DFT results

PtLa4O8 in Cmmm, no. 65, at 6 GPa / PET-OMat-S (machine-learned potential) / V/N 14 Å³/atom
GaKGeO4 in C2, no. 5 / PBEsol / V/N 16 Å³/atom
MgIrLi2 in I4/mmm / PBEsol (remark: doubtful) / mean density of states in a window of roughly ±0.2 eV centred on E_F 0.478 states/eV per atom / avg. Fermi velocity v_F 4.452 10⁵ m/s
AlB4N5 in I-4, no. 82, -3% uniaxial strain along [001] / PBEsol / V/N 7 Å³/atom